First-principles data

C1 Hf1 N1 Nb1 (space group R3m) (uniaxially strained by -1.5% along [0001]) was studied in DFT-r2SCAN, where its electronic density of states near the Fermi level (within about 0.2 eV) equals 0.324 states/eV per atom and its Fermi-surface average of vF equals 6.778 10⁵ m/s.
Al1 N1 (ε_biax = -4.5% in the (112̄0) plane) was studied in SevenNet-l3i5+D3(BJ) (machine-learned potential), where its energy difference ΔE with respect to the unstrained lattice equals 46.11 meV per atom and its average of the two in-plane principal stresses (tension taken as positive) equals -14.87 GPa.
Within DFT-PBEsol, Co1 Ir1 Si2 (space group P4/mmm) is found to have an atomic volume of 11.8 A^3/atom.
Within DFT-PBEsol, Ni1 Pd1 Si2 (space group Pmc2₁) (uniaxially strained by +1% along [001]) is found to have a d_max from Pd to its first coordination shell of 2.811 angstrom and an average strain perpendicular to the loading direction of -0.326 %.